DFT results

1. tetragonal Cs2PtH4 (P4_2/mnm), (100) surface, 9.1 Å thin film: vdW-DF3-opt1 (remark: doubtful: it includes the strain energy of another functional's geometry) specific surface energy 0.2 J/m^2
2. orthorhombic W2Mo2CrC5 (Amm2), O_{C} defect (site 4 of 5), 1/25 substitution: PBEsol electronic density of states near the Fermi level (within about 0.4 eV) 0.197 states/eV per atom